Computed values

Crystal & Space group & Case & Method & Remark & Result \\
\hline
RhCo2Ni9 & P4/mmm & neutral Ni vacancy (site 2 of 4), 48-atom cell & r2SCAN & - & mean outward shift of the defect site's first shell of neighbours -0.034 Å; largest shift of a host atom 0.072 Å \\
Sn5Ge9Si2 & Cm, #8 & neutral Sn vacancy (V_Sn) (site 2 of 5), periodic cell with 48 atoms & GAM & - & density of states within about 0.4 eV of the Fermi level 0.165 states/eV per atom \\
Pt4Cu3Sn & I4/mmm, #139 & - & PBEsol & - & density of states within about 0.2 eV of the Fermi level 0.343 states/eV per atom; shear modulus (Hill average) 68.35 GPa; Young's modulus (Hill average) 185.5 GPa; elastic constant C11 294.4 GPa; elastic constant C12 167.3 GPa; elastic constant C13 192.2 GPa \\
YAu6Al & C2/m & neutral Y vacancy, 32-atom cell, from the pure elements & HSE06 & doubtful: it includes the strain energy of another functional's geometry & formation energy 3.07 eV \\
VMnFeGa & F-43m & (110) surface, 6.0 Å film & r2SCAN & doubtful & surface energy 1.72 J/m² \\
Ti2WSi2 & P4/mbm, #127 & - & r2SCAN+SOC & - & volume 14.7 Å³ per atom \\
In2SnGeGa2Te6 & Amm2 & - & r2SCAN & doubtful: the k-mesh, or the interpolation on it, may be too coarse & lattice constant a 6.048 Å; lattice constant b 6.075 Å \\
Sn3Ge4C & P3m1, #156 & - & PBEsol & - & volume 23.8 Å³ per atom \\